DFT results

When Ni [Fm-3m] is calculated with r2SCAN meta-GGA, the density of states within about 0.4 eV of the Fermi level is 1.181 states/eV per atom, the spin polarisation near the Fermi level is -77.01 %, the shear modulus (Hill average) is 109.8 GPa, the Young's modulus (Hill average) is 282.2 GPa, the elastic constant C11 is 313.8 GPa and the elastic constant C12 is 171.8 GPa. In the lab, it shows a shear modulus of 76 GPa (typical value), a Young's modulus of 205 GPa (bulk), a C11 of 246.5 GPa (single crystal, 293 K, adiabatic) and a C12 of 147.3 GPa (single crystal, 293 K, adiabatic).